DFT results

free-standing (111) slab of cubic (Fm-3m) ZrO2 with 3 cation layers, no adsorbates, symmetry imposed
functional: one-shot HSE06 on r2SCAN+rVV10 orbitals and geometries
remark: not checked against measurements
energy of the crystal that it was cut from relative to the bulk monoclinic (P21/c) phase: 174.4 meV per cation

a free-standing (001) film of 2 cation layers cut from polar orthorhombic (Pca21) Hf0.5Zr0.5O2, polar axis c, Hf and Zr in alternate planes, in-plane lattice relaxed, with areas as cut, bare, faces named by its polarization as cut
functional: LDA on r2SCAN+rVV10 geometries
remark: not checked against measurements
energy of the crystal that it was cut from relative to the bulk monoclinic (P21/c) phase: 43.9 meV per cation